{"compound": "an O vacancy near the interface of Al2O3 on 4H-SiC(0001)", "system": "5.3 Å into the amorphous Al2O3 from interface 2, the C face, (000-1), of 4H-SiC against Al2O3, at a site bonded to 3 Al", "method": "TASK", "remark": "one site in one model; a metastable level in HSE06; not converged with the cell's size; the same calculation in HSE06 missed its lab check", "transition level above valence band of 4H-SiC (+1/0) [eV]": 1.72}
{"compound": "intermediate formed when NbF5 undergoes gas-phase ligand exchange with AlCl3 to yield NbClF4 and AlCl2F", "system": "spin multiplicity 1, containing both the breaking and the forming bonds", "method": "ωB97X-D3(BJ)", "entropy at 298 K and 1 bar relative to the separated reactants [J/(mol K)]": -163.9, "total Hirshfeld charge on the first reactant's atoms [e]": 0.06}
{"compound": "bare tungsten(110)", "system": "MoCl5 adsorbed on a full inhibitor layer of acetic acid (bound by AcOH → C2H3O2* + ½ H2; 7.4 per nm²), 1.48 nm² periodic slab model", "method": "r²SCAN+rVV10", "remark": "not checked against measurements; the adsorbed precursor is ionized, so this holds only at about one per cell", "molecular adsorption energy (negative if bound) [eV]": -1.84}
{"compound": "amorphous HfO2 on amorphous SiO2", "system": "O atom (bonded to 2 Si at 1.64 to 1.81 Å and 1 Hf at 2.21 Å; 2.2 Å from the defect's centre; 1.8 Å into the amorphous SiO2 from the interface) at interstitial H (charge -1; 0.9 Å into the amorphous SiO2 from the interface) in a stack", "method": "r²SCAN ΔSCF on HSE06 geometries", "remark": "atoms' shifts narrowly missed their lab check; one small model of the interface; includes this model's interface dipole", "core-level O 1s binding-energy shift (relative to the mean line inside the amorphous HfO2 without the defect) [eV]": 1.42}